{"formula": "ZnFe2V3O11", "sg": "P-1", "xc": "r2SCAN+U", "enthalpy of formation [eV/atom]": -2.10}
{"formula": "Cd4TeSe3", "sg": "Pmm2", "xc": "DFT (r2SCAN)", "theoretical density [g/cm3]": 5.58, "E_compound − E_competing phases [meV/atom]": 9, "energy of cohesion [eV/atom]": 2.47}
{"formula": "GeSiSe3", "sg": "C2/m", "case": "(001) surface", "xc": "r2SCAN+rVV10", "electron affinity (semilocal DFT) [eV]": 4.11, "semilocal ionization energy [eV]": 5.11}
{"formula": "CaBe15Se8S8", "sg": "Fmm2", "xc": "r2SCANh", "calculated energy band gap [eV]": 3.43}